{"compound": "Hg₅O₄Cl₂(010) surface", "space_group": "Ibam", "system": "top layer a half layer of Hg, then Cl, from the bulk band edges", "method": "r²SCAN", "ionization energy [eV]": 6.62}
{"compound": "Mg₆Ge₂Si(110) surface", "space_group": "Immm", "system": "top layer 3 Mg, then Ge₂Si, from the bulk band edges", "method": "r²SCAN", "ionization energy [eV]": 3.23}
{"compound": "silicon ditelluride(110) surface", "space_group": "Ibam", "system": "top layer Te, then Te and 2 Si, from the bulk band edges", "method": "HSE06", "ionization energy [eV]": 5.38}
{"compound": "BaMgH₄(010) surface", "space_group": "Cmcm", "system": "top layer 2 H, then Ba, from the bulk band edges", "method": "r²SCAN", "ionization energy [eV]": 4.97}
{"compound": "ordered CaSe₀.₅S₀.₅(213̄4) surface", "space_group": "R3̄m", "system": "top layer Ca₂SeS, then Ca₂SeS, from the bulk band edges", "method": "r²SCAN", "ionization energy [eV]": 4.94}
{"compound": "TlFe₂S₃(100) surface", "space_group": "P2₁/m", "system": "top layer S, then Tl, from the bulk band edges", "method": "HSE06", "ionization energy [eV]": 5.92}
{"compound": "C₁₀H₈CoN₆O₄S₂(011) surface", "space_group": "P1̄", "system": "top layer a half layer of S, then a half layer of CN, a half layer of Co, a half layer of CN, a half layer of S and HO, from the bulk band edges", "method": "r2SCAN+rVV10", "ionization energy [eV]": 5.49}
{"compound": "Li₁₆Ta₂ON₈(0001) surface", "space_group": "R3̄", "system": "top layer 3 Li, then 3 N, from the bulk band edges", "method": "r²SCAN", "ionization energy [eV]": 3.51}